According to hybrid DFT (HSE06), S on a lattice site in diamond (C) (global-minimum configuration found for each charge state) has a change in formation energy at a hydrostatic volume change of -1.5% (charge +1, Fermi level at the valence band top) of 354 meV, a change in formation energy at a hydrostatic volume change of +1.5% (charge +1, Fermi level at the valence band top) of -345 meV, a change in formation energy at -2% biaxial strain in the (001) plane in the most favourable orientation (charge +1, Fermi level at the valence band top) of 908 meV, a change in formation energy at +2% biaxial strain in the (001) plane in the most favourable orientation (charge +1, Fermi level at the valence band top) of -778 meV, a change in formation energy at -1% strain under uniaxial stress along [110] in the most favourable orientation (charge +1, Fermi level at the valence band top) of 223 meV and a change in formation energy at +1% strain under uniaxial stress along [110] in the most favourable orientation (charge +1, Fermi level at the valence band top) of -240 meV. According to r2SCAN+rVV10, the reaction Si-N + HCl → Si-Cl + H-N of one molecule with one Si-N bond in amorphous hydrogenated silicon carbonitride (a-SiCN:H) containing 39 at.% hydrogen (Si36N22C28H54 model) (at one 1.77 Å bond picked as typical, with the attacked Si bonded to 1 N and 3 C, and the leaving N to 3 Si at angles of 113° and 119° to the bond, at the transition state) (remark: the glass is a bond-switching model; the highest of 2 saddles) has a distance from the attacked Si to the leaving N of 2.45 Å, a distance from the attacked Si to the molecule's Cl of 2.53 Å, a distance from the molecule's Cl to the transferred H of 1.94 Å and a distance from the leaving N to the transferred H of 1.04 Å. According to ωB97M-V//ωB97X-D3(BJ), gaseous TaF(NH2) (name: amidofluorotantalum) (remark: a ground state's spin is unsure) has a ground-state spin multiplicity of 2. At the r2SCAN+rVV10 level, the reaction [C2H3O2]* + HfCl4 → Cl* + [C2H3O2]HfCl3* at a full inhibitor layer of acetic acid (bound by AcOH → C2H3O2* + ½ H2; 7.6 per nm²), less one molecule per cell, on bare ruthenium(0001) (surface cell area 1.57 nm²) (remark: not checked against measurements; a higher saddle may lie on the way) shows a transition-state energy (relative to the separated reactants) of -0.67 eV and an activation barrier (from the adsorbed state) of 0.65 eV. According to r2SCAN ΔSCF on r2SCAN+rVV10 geometries, an O atom (bonded to C and Al; one of 3 alike) of gaseous trimethoxoaluminium (Al(OMe)3) (free gas-phase molecule) (remark: its lab check passed, but lacked some of these elements) has a core-level O 1s binding energy (from the vacuum level, calibrated to one measured line) of 537.58 eV, a core-level O 1s binding-energy shift (relative to O bonded to 2 H in gaseous H2O) of -2.32 eV, an initial-state part of the O 1s shift (relative to O bonded to 2 H in gaseous H2O) of -0.66 eV and a final-state (screening) part of the O 1s shift (relative to O bonded to 2 H in gaseous H2O) of -1.66 eV. At the scalar-relativistic ωB97M-V level, an isolated neutral In–La atom pair (lowest electronic state found, head-on collision, vs. center-of-mass energy) (remark: not checked against measurements) shows a distance of closest approach (at 1 eV) of 2.309 Å, a distance of closest approach (at 3 eV) of 2.139 Å, a distance of closest approach (at 10 eV) of 1.881 Å, a distance of closest approach (at 30 eV) of 1.599 Å, a distance of closest approach (at 100 eV) of 1.267 Å and a distance of closest approach (at 300 eV) of 0.998 Å. At the DFT (r2SCAN) level, Zn-Si co-doped wurtzite AlN with 16.7% Zn and 16.7% Si on the cation sites (stress-free, single Al32Zn8Si8N48 special quasirandom structure, collective polarization reversal through the hexagonal-BN-like intermediate) (remark: the same calculation in r2SCAN+rVV10 missed its lab check; real films switch at far lower fields) shows an intrinsic coercive field from the path's steepest slope (forward) of 42.0 MV/cm and an intrinsic coercive field from the path's steepest slope (backward) of 41.8 MV/cm. According to RPBE on rescaled r2SCAN geometries, the Ti-P pair (Ti on Al's site and P on Al's site) in Al in Fm-3m (108-site supercell) (remark: not checked against measurements; takes r2SCAN's k-mesh correction, which is too large for this functional; only an order of magnitude, with no vibrational entropy) has a log10 of the equilibrium pairing constant (the pairs' concentration over the product of the lone atoms', all per host atom, in dilute solution at 100 °C) of 3.2 and a log10 of the equilibrium pairing constant (the pairs' concentration over the product of the lone atoms', all per host atom, in dilute solution at 400 °C) of 2.4. At the r2SCAN+rVV10 level, the reaction Si4H10(g) → Si2H5* + Si2H5* (dissociative adsorption) at two bonded surface atoms (bare Ge and bare Ge) on otherwise H-passivated Ge(110) surface (1.36 nm² supercell) shows a Si-Ge distance at the transition state (a bond that the reaction forms, shorter of two) of 2.58 Å, a Si-Ge distance at the transition state (a bond that the reaction forms, longer of two) of 2.75 Å, a Si-Si distance at the transition state (a bond that the reaction breaks) of 2.55 Å and a lower bound on the transition state's imaginary frequency of 344 cm-1. At the r2SCAN on r2SCAN+rVV10 geometries level, an O atom (in ClMoO2; bonded to Mo) of the adsorbed product of the step N-H* + MoO2Cl2 → N-MoO2Cl* + HCl on aminated monoclinic HfO2(001) slab with 3.8 NH2 and 3.8 OH per nm², both in bridge sites (surface coverage 0.95 nm⁻²) (remark: the surface is metastable, as it has a lower form; the product may have lower forms) shows a Bader charge of O (ground state) of -0.78 e, a Bader charge of O (with the core hole, counting its charge) of -0.51 e and an adsorbate's gain of Bader electrons with the core hole (which overstates the charge transfer) of 0.45. At the ωB97M-V//ωB97X-D3(BJ) level, gaseous Ru(cod)(CO) (name: carbonyl(1,5-cyclooctadiene)ruthenium) shows a Ru 4d share of the orbital emptied by vertical ionization of 84 %, a C 2p share of the orbital emptied by vertical ionization of 9 % and a root-mean-square radius of the orbital emptied by vertical ionization of 1.3 Å. According to ωB97X-D3(BJ), gaseous HfMe2⁺ (doublet, cation of: dimethylhafnium) has a zero-point energy of 1.835 eV. According to DD-r2SCAN, interstitial N in alpha-quartz SiO2 in P3221 (net spin 1 μB at charge -2 and 0 μB at charge -3, in a metastable form at charge -2) (remark: one charge is never the lowest (negative U); an unsure charge correction; such values missed their lab check) has a relaxation energy (charge -2, from the geometry of charge -3) of 2.05 eV and a relaxation energy (charge -3, from the geometry of charge -2) of 2.66 eV. At the ωB97M(2)//PBE0-D3(BJ) level, the gas-phase reaction GeCl3(OEt) → GeCl3(OH) + C2H4 (remark: not checked against measurements) shows an activation enthalpy at 298 K (one step) of 244.5 kJ/mol. According to hybrid DFT (HSE06), the complex formed by a vacant O site and a vacant Zr site in monoclinic ZrO2 (charge -3, spin 1/2, on the O site with 3 Zr at a mean 2.09 Å, about C1 symmetry, nucleus: O with 4 Zr at 2.13 to 2.31 Å, 5.55 Å from the atom with the most spin) has an isotropic ¹⁷O hyperfine coupling a of -4.72 MHz, an axial ¹⁷O hyperfine coupling b (A∥ = a + 2b) of -0.88 MHz, a quadrupole coupling eQVzz/h of ¹⁷O of -0.84 MHz, a field-gradient asymmetry η of 0.82, a net spin on the atom (in its Voronoi cell) of 0.007 electrons and a net s spin on the atom (in its PAW sphere) of 0.001 electrons. At the PBE0-D3(BJ) on r2SCAN+rVV10 geometries level, the reaction Si-O + HF → Si-F + H-O of one molecule with one Si-O bond in organosilicate glass (SiCOH) with two methyl groups to three Si (modelled as Si27C18O45H54) (at the bond with the lowest transition state found) (remark: barely checked against measurements; the glass is a bond-switching model; probably about 0.2 eV too low, to judge by coupled cluster on molecules) shows an activation barrier (from the molecule's lowest state beside the bond) of 1.07 eV. According to LAK on r2SCAN geometries, a Ga atom (bonded to 5 O; 3.87 Å from the defect) at an O vacancy holding two H (charge 0; as two H on metals; the missing O was bonded to 1 In and 2 Ga; nearest metals Ga at 1.9 Å, Ga at 2.0 Å, In at 2.2 Å, In at 3.2 Å and Ga at 3.2 Å) in a-InGaO (In:Ga = 1:1) (remark: such values missed their lab check; a learned potential made the glass) has a quadrupole coupling C_Q of ⁷¹Ga of 33.5 MHz. At the B2GP-PLYP-D3(BJ)//ωB97X-D3(BJ) level, gaseous Y(OMe) (name: methoxoyttrium) (remark: not checked against measurements) shows a vertical ionization energy of 5.98 eV and an adiabatic ionization energy of 5.94 eV. At the harmonic transition-state theory on rev-vdW-DF2 level, the transformation of surface-bound MoO2(NH)Cl into surface-bound MoO2(HCl)N on the Mo/N-terminated (001) facet of β-phase Mo2N (remark: this method missed its lab check on barriers; the program warned about an electronic state) shows a log10 of the forward rate constant in s⁻¹ (200 °C) of -9.2, a log10 of the forward rate constant in s⁻¹ (300 °C) of -5.1 and a log10 of the forward rate constant in s⁻¹ (400 °C) of -2.2. At the ωB97M-V//ωB97X-D3(BJ) level, gaseous HfCl3(OiPr) (name: trichloro(isopropoxo)hafnium) shows a change in the cation's energy on relaxing from the neutral's geometry of -0.77 eV. At the r2SCAN-D4//ωB97X-D3(BJ) level, gaseous BMe(PH3) (name: methyl(phosphine)boron) (remark: not checked against measurements; a ground state's spin is unsure) shows a vertical ionization energy of 6.85 eV and an adiabatic electron affinity of 0.19 eV. At the ωB97X-D3(BJ) level, gaseous WCl3Br2 (name: dibromotrichlorotungsten) shows a Hirshfeld charge on the W atom of 0.46 e, a least positive Hirshfeld charge on one Cl atom of -0.16 e, a most positive Hirshfeld charge on one Cl atom of -0.03 e, a Hirshfeld charge on each Br atom of -0.05 e, a Hirshfeld spin population on the W atom of 0.76 and a lowest Hirshfeld spin population on one Cl atom of -0.01. At the DD-PBE0 on r2SCAN geometries level, interstitial La in a-SiCN:H with 39 at.% H (net charge +1, mean of the cells) (remark: not checked against measurements; the glass is a bond-switching model; a lower path may be missing) shows a barrier to migrate 10 Å from its lowest site of 4.26 eV. According to r2SCAN+rVV10, atomic N adsorbed on Si(100)-(2×1), with one Cl on each dimer atom (coverage 0.85 per nm²) (remark: the gap nearly closes, so it's sensitive to the cell and method; a bond of the surface opens) has a net Bader charge on the adsorbate of -2.02 e, a vacuum level shift on adsorption of 0.16 eV and a magnitude of the adsorbate's Hirshfeld spin moment of 0.31 μB. At the PBE0-D3(BJ)//ωB97X-D3(BJ) level, the gas-phase ion-pair formation e⁻ + HfCl3(OPh) → HfCl2(OPh)⁺ + Cl⁻ + e⁻ (remark: not checked against measurements) shows a thermochemical threshold energy at 0 K of 8.81 eV. At the DFT (PBEsol) level, Zr-substituted polar orthorhombic HfO2 (50% of cation sites) with plane-by-plane dopant filling of adjacent cation planes normal to the Pca2_1 c axis (zero external stress, Hf16Zr16O64 periodic cell, one domain, index 1 for the long axis and 3 for the polar axis, pointing along P relative to fluorite) (remark: not checked against measurements) shows an elastic constant C11 of 381 GPa, an elastic constant C22 of 388 GPa, an elastic constant C33 of 377 GPa, an elastic constant C23 of 129 GPa, an elastic constant C13 of 116 GPa and an elastic constant C12 of 151 GPa. At the ωB97M-V without VV10//ωB97X-D3(BJ) level, gaseous MoCp2(NH2) (name: amidobis(cyclopentadienyl)molybdenum) shows a dipole moment of 0.99 D. According to B3LYP-D4/C-PCM, F⁻ attack in aqueous solution that breaks the Si–Si bond of SiHF-Si on a (100)-type edge of a ten-atom silicon cage passivated with hydrogen (explicit solvation by 3 further H2O, 1 mol dm⁻³ etchant, by an associative mechanism) (remark: this method missed its lab check; B3LYP-D4 and ωB97M-V disagree, so the saddle may be misplaced) has a Gibbs energy rise at 25 °C (between the two points that set ωB97M-V's barrier) of 76.9 kJ/mol. At the r2SCAN+rVV10 on rescaled rev-vdW-DF2 geometries level, substitutional Ga at the Sc site 4.9 Å below the Al/Sc-terminated Al3Sc(111) surface (remark: the same calculation in rev-vdW-DF2 missed its lab check on pure metals) shows a substitution energy (Ga taken from gaseous GaH3 minus 3/2 H2, Sc returned to solid Sc) of 1.52 eV. At the DFT (r2SCAN) level, a Pt(111)/a-HfO2/Pt(111) stack (interface-1) (remark: one small model of the interface; the same calculation in HSE06 failed its lab check) shows an electron barrier from the Fermi level to the oxide's CBM of 2.70 eV. According to HSE06 on r2SCAN geometries, an In atom (neighbours O at 2.06, 2.08, 2.18, 2.20 and 2.37 Å; nearest metal Zn at 3.25 Å; 4.43 Å from the defect) at an O vacancy (charge +1; the missing O was bonded to 2 In and 2 Ga; nearest metals Ga at 1.8 Å, Ga at 2.1 Å, In at 2.2 Å, In at 2.5 Å and Zn at 3.3 Å) in amorphous In-Ga-Zn oxide (In:Ga:Zn = 2:3:1) (remark: a learned potential made the glass; this form is never the stable one in HSE06) has a net s spin on the atom (in its PAW sphere) of 0.004 electrons, a net p spin on the atom (in its PAW sphere) of 0.003 electrons and a net d spin on the atom (in its PAW sphere) of 0.001 electrons. According to B2GP-PLYP-D3(BJ)//ωB97X-D3(BJ), the gas-phase dissociative electron attachment e⁻ + AsH2Et → AsH2 + C2H5⁻ (remark: not checked against measurements) has a thermochemical threshold energy at 0 K of 2.85 eV.